## GeSi3(100) surface (Pmmn), 9.7 Å slab, dangling bonds saturated with H
PBEsol results
electron affinity: 3.63 eV